We ran DFT-PBE on Pr₂Hf₄O₁₁ [C2] (remark: 4f moments left out) and found that its magnetic moment per atom is 0.00 μB per atom.
Experimentally, CaWO4 (I41/a) has a bulk modulus of 77.28 GPa (tetragonal, 295 K, Hill average of measured adiabatic single-crystal elastic constants). When tetragonal CaWO₄ is calculated with r2SCAN, Reuss's bound at 300 K, the bulk modulus in the Reuss approximation at T = 300 K from the r2SCAN meta-GGA is 79 GPa.